{"formula": "Pb2ZrNbO6", "sg": "P4/mmm", "xc": "SevenNet-0 (machine-learned potential)", "cell volume per atom [A^3/atom]": 14}
{"formula": "Hf2Nb2VC5", "sg": "R3m", "case": "at 1.5 gigapascals", "xc": "DFT (PBEsol)", "lattice constant a [angstrom]": 3.149, "lattice parameter c [angstrom]": 38.28, "density [g/cm³]": 9.907, "mean nearest-neighbor separation [angstrom]": 2.205, "shortest center-to-vertex distance in the V coordination polyhedron [angstrom]": 2.129, "longest V–X distance (X = first-shell neighbor) [angstrom]": 2.148}